DFT results

Compound  Symmetry  Case  measured  Method  Remark  Result
TiSSe  P3m1  -  -  DFT (LDA)  -  DOS within ~0.2 eV of E$_F$ 0.269 states/eV per atom; mean Fermi velocity ⟨v$_F$⟩ 3.707 10⁵ m/s
BiSb$_3$Te$_6$  P1  neutral Te vacancy (VTe) (site 4 of 6), 30-atom cell  -  PBE+D3(BJ)  -  mean outward displacement of first-shell atoms from the defect site -0.158 Å; max. displacement of host atoms 0.523 Å
Ga$_2$SeS  R3m  two-dimensional structure, 2 layers  -  PBE+D3(BJ)  -  cleaving energy 0.31 J/m²
defect chalcopyrite mercury selenogallate  -  neutral Se on the Hg site (SeHg), 35-atom cell  undoped HgGa2Se4 (I-4): band gap 1.95 eV (300 K, unpolarized, optical absorption)  HSE06@PBE  -  theoretical largest eigenvalue gap in the neighborhood of the Fermi level 1.827 eV; theoretical gap between the highest occupied and lowest unoccupied levels 1.827 eV
strontium chromium rhenium oxide (Sr$_2$CrReO$_6$)  Fm-3m  -  -  PW91  doubtful  DOS within ~0.4 eV of E$_F$ 0.229 states/eV per atom; spin polarization around the Fermi energy -89.04 %; largest local spin magnetic moment μ$_{spin}$ 2.322 μ_B
GeSiO$_4$  Pmn2$_1$  (010)-oriented surface, 17.3 Å film  -  DFT-r2SCAN  -  electron affinity χ 5.03 eV
spodumene (AlLiSi$_2$O$_6$)  -  -  formation enthalpy -3046 kJ/mol, or -3.1573 eV/atom (α-spodumene, 298 K)  DFT-PBEsol  -  ΔE$_f$ -2.89 eV atom⁻¹
InAl$_2$Sc$_3$N$_6$  Cm  -  -  SCAN  -  hole effective mass m$_h$* harmonically averaged over directions 0.441 m₀